Computed values

Formula & System & Method & Remark & Result \\
\hline
amorphous SiO2 with 4.1 OH per nm² & etch step (*O)3SiF + HF(g) + iPrOH(g) → (*O)2SiF2 + *OH + CH3(CH(CH3)(OH))(g) (HF breaking the Si-O back bond, with iPrOH as the proton's relay), at the Si that starts bonded to F at 1.58, O at 1.60, O at 1.61 and O at 1.63 Å, whose 1.61 Å bond breaks, 1.45 nm² cell & r2SCAN+rVV10 & one patch of a glass that a learned potential made; one site of one small amorphous model; the reference surface relaxed to a lower form; the surface is metastable, as it has a lower form & length of the newly formed Si–F bond in the product 1.58 Å; length of the newly formed O–H bond in the product 0.96 Å \\
reactant complex of the gas-phase ligand exchange Mo(CH2CHCH2)Cp(CO)2 + Zn(C2H5)2 → Mo(C2H5)Cp(CO)2 + Zn(CH2CHCH2)(C2H5) & singlet state & r2SCAN-D4//ωB97X-D3(BJ) & not checked against measurements & ΔH(298 K) relative to separated reactants 20.1 kJ/mol \\